1. TiAl3 (space group I4/mmm), H migration by the interstitial mechanism, at the highest saddle for diffusion in three dimensions, H next to 3 Al: DFT (r2SCAN) shortest H-Al distance 1.69 Å, distance of H from the nearest ideal Al site 1.48 Å, length of H's hop 1.94 Å
2. Al (space group Fm-3m), Mn-H pair (Mn on Al's site and interstitial H), 108-site supercell, 3.35 Å apart, sharing 2 host neighbours, H beside 4 Al: DFT (r2SCAN) shortest H-Al distance 1.83 Å
3. Al3Ni2 (space group P-3m1), one H atom captured by the Ni monovacancy, H next to 2 Al: DFT (r2SCAN) shortest H-Al distance 1.71 Å, distance of H from the nearest ideal Ni site (a vacated one) 1.01 Å
4. AlCTi2 (space group P63/mmc), interstitial H diffusion, at the highest saddle for diffusion within the (001) plane, H next to 1 Al and 2 Ti: DFT (r2SCAN) shortest H-Al distance 1.69 Å, shortest H-Ti distance 1.84 Å, distance of H from the nearest ideal Al site 1.51 Å, length of H's hop 1.80 Å
5. niobium trialuminide (NbAl3) (space group I4/mmm), interstitial H diffusion, at the highest saddle for diffusion within the (001) plane, H next to 2 Al and 1 Nb: DFT (r2SCAN) shortest H-Al distance 1.74 Å, shortest H-Nb distance 1.84 Å, distance of H from the nearest ideal Al site 1.51 Å, length of H's hop 1.32 Å
6. V2AlC (space group P63/mmc), interstitial H, another low site, H next to 3 Al and 2 V, 1.67 Å from the nearest ideal Al site: DFT (r2SCAN) shortest H-Al distance 1.87 Å, shortest H-V distance 1.94 Å